Simulation summary

GeSi5 in P21/m | DFT (PBEsol) | average volume per atom 20.4 A^3/atom
Cd5SSe4 in Cm | DFT (PBEsol) | average volume per atom 27.5 A^3/atom
AsNiTi2 in P21/m | DFT (LDA) | average volume per atom 14.1 A^3/atom
Mo2ReSe6 in Cm | rVV10 | average volume per atom 21.2 A^3/atom